Simulation summary

* orthorhombic barium palladium oxide (Ba2Pd3O5) (Cmmm), under 15 GPa: GGA-PBEsol V/N 13.6 Å³ per atom
* monoclinic intermetallic Pt7In3 (C2/m), uniaxial strain ∥ [010]: +1.6%: r²SCAN V/N 16.6 Å³ per atom